Simulation summary

Within r2SCAN, Ta on Ga's site in zinc-blende GaP (space group F-43m) is found to have a d<sub>NN</sub>(Ta–P) at q = +2 of 2.40 Å, a distance of the Ta atom from the lattice site, charge +2 of 0.08 Å, a d<sub>NN</sub>(Ta–P) at q = +1 of 2.42 Å, a distance of the Ta atom from the lattice site, charge +1 of 0.07 Å, a d<sub>NN</sub>(Ta–P) at q = 0 of 2.42 Å and a distance of the Ta atom from the lattice site, charge 0 of 0.03 Å.